crystal, symmetry, case, functional, result
GaAlAsSb, P3m1, -, rSCAN, volume per atom 26.1 Å³ per atom
Bh CoPt, P-6m2, -, MACE-MPA-0 (machine-learned potential), B0 231 GPa
SnSe2, -, isolated sheet, HSE06, calculated energy band gap 1.45 eV
Ge2O3H2, "R-3, #148", -, r2SCAN+D3(BJ), volume per atom 12.9 Å³ per atom